Calculated properties

r2SCAN+rVV10 gives MgFeAlS4 (No. 156) a largest atomic moment of 3.43 μB, a magnetisation of 0.00 T and a lead of parallel spins over the best other order of -353.7 meV per magnetic atom.
Measurements on GeO2 (amorphous, vitreous) find a density of 3.637 g/cm³ (298 K). Measurements on GeO2 (tetragonal, P42/mnm) find a cohesive energy of 4.9919 eV per atom (0 K). DFT (r2SCAN) predicts that GeO2 (I-42d) has a density of 3.62 g/cm³ and a cohesive energy of 4.93 eV/atom.
r2SCAN+U gives Cu3Os4O12 (No. 204) a largest atomic moment of 0.84 μB, a magnetisation of 0.00 T and a size of the spin polarisation at Fermi level of 0.00 %.
DFT (r2SCAN) gives the (311) surface plane of C15 YCo2 a work function of 3.3 eV.
derived from r2SCAN and from diffusion Monte Carlo on cohesion (with LDA's fixed nodes) predicts that Mg2Zr5O12 (No. 2) has a cohesive energy per volume by diffusion Monte Carlo of 0.599 eV/Å³.
DFT (r2SCAN) predicts that Nb2Cu2B (No. 11) has an energy of formation of -0.3 eV per atom.
r2SCAN+DMFT at 600 K, paramagnetic gives Sr5V6O18 (Cmmm) (double counting: following, bands: r2scan, kelvin: 600) a paramagnet's gap by DMFT of 0.0 eV, a mass enhancement by DMFT of 1.42 and a largest instantaneous local moment along one axis by DMFT of 1.51 μB.
DFT (r2SCAN) gives Mo3Mn8In (No. 115) a bulk modulus of 104 GPa.